DFT results

crystal; space group; system; functional; remark; substitutional energy [eV]
MoTi2HfN4; P3m1; substitutional vanadium impurity at the hafnium site, 1 in 4; PET-OMat-S (machine-learned potential); -; 0.78
NaHF2 (sodium hydrogen fluoride); I4/mcm; Ca_Na defect, 1 in 8; PET-MAD-S 1.6 (machine-learned potential); -; -0.90
In2SbAs; P-4m2; Al_In defect, 1 in 16; PW91; doubtful: it includes the strain energy of another functional's geometry; -0.26
In6P5Sb; Pm; Hg_In defect (site 6 of 6), 1 in 12; TPSS; doubtful: it includes the strain energy of another functional's geometry; 1.22
ZnSnP2 (zinc tin diphosphide); P-4m2; Te_P defect, 1 in 16; SevenNet-l3i5 (machine-learned potential); -; -0.13
HgK4P2; R-3m, No. 166; rubidium incorporated on the potassium sublattice (10-fold site), on 1 of 16 sublattice sites; DFT-PBEsol; -; 0.06
Ga; Cmce; Hg substituting for Ga, 1 in 32; MACE-MPA-0 (machine-learned potential); -; 0.29
GaInSSe; -; As_S defect in a sheet, 1 in 9; DFT-PBEsol; doubtful; 1.67
Si5C3; P-43m; In_Si defect (next to 4 Si), 1 in 20; PET-OMat-S (machine-learned potential); -; 4.04
Sn2GeSi; P3m1; Sb_Si defect (next to 4 Sn), 1 in 8; AM05; doubtful: it includes the strain energy of another functional's geometry; 0.28
Ge3Si3N8; Pm; Ga_Ge defect (site 3 of 3), 1 in 6; DFT-r2SCAN; doubtful: it includes the strain energy of another functional's geometry; 1.11
TaSi2 (tantalum disilicide); P3112; Hf_Ta defect, 1 in 9; DFT-r2SCAN; -; -0.12
Al4Ni3Co; P4/mmm; Rh_Co defect, 1 in 4; DFT-PBEsol; -; -0.80
Pd5MgP; P4/mmm; Cu_Mg defect, 1 in 4; PET-OMat-S (machine-learned potential); -; 1.91
beta-GaSe; P63/mmc; Si substituting for Ga, 1 in 16; PBE+D3(BJ); doubtful; 1.60
Ba2HfZrO6; P4/mmm; N substituting for O (next to 2 Hf), 1 in 18; SevenNet-l3i5 (machine-learned potential); -; 5.34
Ge2Si5C; I-4; Mg_Si defect (next to 4 Si), 1 in 20; DFT-r2SCAN; -; 2.55
Al2PAs; R3m; Ge_As defect, 1 in 7; DFT-PBEsol; -; 1.94
MoWSe2S2; P3m1; Bi_Se defect (next to 3 W), 1 in 8; PBE+D3(BJ); -; 2.41
In2TeSe; P63mc; Si_In defect (next to 1 In and 3 Se), 1 in 16; r2SCAN+D3(BJ); -; 1.98
Ge11Si; P1; Sb substituting for Ge (site 7 of 11), 1 in 22; DFT-PBE; doubtful; 0.45
SnGeSSe3; P3m1; P_Se defect (site 3 of 3), 1 in 12; r2SCAN+rVV10; doubtful: it includes the strain energy of another functional's geometry; 1.63
BeTe (beryllium telluride); F-43m; Se_Te defect, 1 in 16; MACE-MPA-0 (machine-learned potential); -; -0.55
gray antimony (Sb); -; Si_Sb defect, 1 in 32; rev-vdW-DF2; doubtful: it includes the strain energy of another functional's geometry; 0.74